{"compound": "loss of one F atom from adsorbed CF₃ to the Rh(100) surface, leaving CF₂* and F*", "method": "harmonic transition-state theory on optB88-vdW//rev-vdW-DF2", "remark": "the same calculation in rev-vdW-DF2 missed its lab check on barriers", "log10 k_fwd (s⁻¹) at 200 °C": 9.7, "log10 k_fwd (s⁻¹) at 300 °C": 10.3, "log10 k_fwd (s⁻¹) at 400 °C": 10.7, "log10 of the reverse rate coefficient in s⁻¹ per surface site at 300 °C, for unit coverages of the reacting species": 5.2}
{"compound": "Ir(CH₂CHCH₂)₃* dissociation to Ir(CH₂CHCH₂)₂(CH₂CCH₂)* + H* on H/Ir(211) with an initial coverage of 5.5 H atoms/nm²", "system": "1.82 nm² cell", "method": "harmonic transition-state theory on RPBE//rev-vdW-DF2", "remark": "may be too fast, as any rise to the separated fragments isn't counted", "log10 k_fwd (s⁻¹) at 200 °C": 4.5, "log10 k_fwd (s⁻¹) at 300 °C": 5.9, "log10 k_fwd (s⁻¹) at 400 °C": 6.9}
{"compound": "Mo((CH₃)₃CN)2Cl₂* → Mo((CH₃)₃CN)Cl₂* + (CH₃)₃CN* over Mo(110) at 11.4 preadsorbed H per nm²", "system": "1.75 nm² cell", "method": "harmonic transition-state theory on RPBE//rev-vdW-DF2", "remark": "may be too fast, as any rise to the separated fragments isn't counted", "log10 k_fwd (s⁻¹) at 200 °C": 2.0, "log10 k_fwd (s⁻¹) at 300 °C": 3.7, "log10 k_fwd (s⁻¹) at 400 °C": 4.9, "decadic logarithm of the reactive sticking coefficient at 300 °C in the absence of blocking by the layer": -10.0}
{"compound": "reaction Ti(CH3)2Cp2* → Ti(cyclo[CCHCHCHCH])(CH3)2(Cp)* + H* on Si-terminated C54-TiSi2(111) precovered with 3.9 N(CH3)2 per nm²", "system": "1.82 nm² cell", "method": "harmonic transition-state theory on r2SCAN+rVV10//rev-vdW-DF2", "remark": "the same calculation in rev-vdW-DF2 missed its lab check on clean surfaces' barriers; the surface itself rearranges; the layer rearranges into a higher form than its reference, and a lower one may exist; the search may have missed a lower arrangement of the layer; the barrier may be far too high, as the top wasn't joined to the reactant; no saddle, as the path falls straight to the products; may be too fast, as any rise to the separated fragments isn't counted", "log10 k_fwd (s⁻¹) at 200 °C": -12.4, "log10 k_fwd (s⁻¹) at 300 °C": -8.1, "log10 k_fwd (s⁻¹) at 400 °C": -5.1, "decadic logarithm of the reactive sticking coefficient at 300 °C in the absence of blocking by the layer": -20.6}
{"compound": "elementary step Al(C₂H₅)Cl₂* → Al(C₂H₅)Cl* + Cl* on D0₂₃-type ZrAl₃(110) with Al termination", "method": "harmonic transition-state theory on optB88-vdW//rev-vdW-DF2", "remark": "the same calculation in rev-vdW-DF2 missed its lab check on barriers", "log10 k_fwd (s⁻¹) at 200 °C": 11.5, "log10 k_fwd (s⁻¹) at 300 °C": 11.7, "log10 k_fwd (s⁻¹) at 400 °C": 11.9, "log10 of the reverse rate coefficient in s⁻¹ per surface site at 300 °C, for unit coverages of the reacting species": 11.6, "common logarithm of the reaction probability per molecule striking the surface from the gas at 300 °C": 0.0}
{"compound": "elementary step CH₂OH* → CHOH* + H* at the Al/Ru-terminated (110) surface of RuAl", "method": "harmonic transition-state theory on rev-vdW-DF2", "remark": "this method missed its lab check on barriers", "log10 k_fwd (s⁻¹) at 200 °C": 13.0, "log10 k_fwd (s⁻¹) at 300 °C": 13.0, "log10 k_fwd (s⁻¹) at 400 °C": 13.0, "log10 of the reverse rate coefficient in s⁻¹ per surface site at 300 °C, for unit coverages of the reacting species": 7.0}
{"compound": "reaction Ru(CH3)Cp(CO)2* → Ru(CH3)(CO)2* + (Cp)* on Ru(0001) precovered with 10.1 O per nm²", "system": "1.59 nm² cell", "method": "harmonic transition-state theory on RPBE//rev-vdW-DF2", "remark": "DFT didn't follow the whole path; may be too fast, as any rise to the separated fragments isn't counted; the reactant is unbound in this method, so this means little", "log10 k_fwd (s⁻¹) at 200 °C": -0.1, "log10 k_fwd (s⁻¹) at 300 °C": 2.5, "log10 k_fwd (s⁻¹) at 400 °C": 4.3}
{"compound": "reaction Ni(PF₃)₄* → Ni(PF₃)₃* + PF₃* on Al/Ni-terminated NiAl(110) precovered with 1.8 CH₃CH(CH₂)CH₃ per nm²", "system": "1.64 nm² cell", "method": "harmonic transition-state theory on r2SCAN+rVV10//rev-vdW-DF2", "remark": "the same calculation in rev-vdW-DF2 missed its lab check on clean surfaces' barriers; only an estimate, as no saddle converged; may be too fast, as any rise to the separated fragments isn't counted", "log10 k_fwd (s⁻¹) at 200 °C": -3.2, "log10 k_fwd (s⁻¹) at 300 °C": -0.3, "log10 k_fwd (s⁻¹) at 400 °C": 1.7, "decadic logarithm of the reactive sticking coefficient at 300 °C in the absence of blocking by the layer": -11.5}
{"compound": "reaction Cu(P(CH3)3)(acac)* → Cu(CH3C(O)CHC(CH2)O)(P(CH3)3)* + H* on Al/Cu-terminated θ-CuAl2(101)", "system": "acac: acetylacetonate", "method": "harmonic transition-state theory on r2SCAN+rVV10//rev-vdW-DF2", "remark": "the same calculation in rev-vdW-DF2 missed its lab check on barriers; only an estimate, as no saddle converged", "log10 k_fwd (s⁻¹) at 200 °C": 6.4, "log10 k_fwd (s⁻¹) at 300 °C": 7.4, "log10 k_fwd (s⁻¹) at 400 °C": 8.2, "log10 of the reverse rate coefficient in s⁻¹ per surface site at 300 °C, for unit coverages of the reacting species": 5.4, "common logarithm of the reaction probability per molecule striking the surface from the gas at 300 °C": 0.0}
{"compound": "elementary step CH₃C* → CH₂C* + H* at the Co/Si-terminated (110) surface of CoSi₂", "method": "harmonic transition-state theory on r2SCAN+rVV10//rev-vdW-DF2", "remark": "the same calculation in rev-vdW-DF2 missed its lab check on barriers", "log10 k_fwd (s⁻¹) at 200 °C": 2.7, "log10 k_fwd (s⁻¹) at 300 °C": 4.4, "log10 k_fwd (s⁻¹) at 400 °C": 5.5, "log10 of the reverse rate coefficient in s⁻¹ per surface site at 300 °C, for unit coverages of the reacting species": 10.2}
{"compound": "CH₃CH₂CH₃* → CH₃CHCH₃* + H* step on the (001) face of Al/Cu-terminated η2-CuAl, indexed with b < c < a", "method": "harmonic transition-state theory on optB88-vdW//rev-vdW-DF2", "remark": "the same calculation in rev-vdW-DF2 missed its lab check on barriers", "log10 k_fwd (s⁻¹) at 200 °C": -0.8, "log10 k_fwd (s⁻¹) at 300 °C": 1.4, "log10 k_fwd (s⁻¹) at 400 °C": 2.9, "log10 of the reverse rate coefficient in s⁻¹ per surface site at 300 °C, for unit coverages of the reacting species": 0.4, "common logarithm of the reaction probability per molecule striking the surface from the gas at 300 °C": -10.5}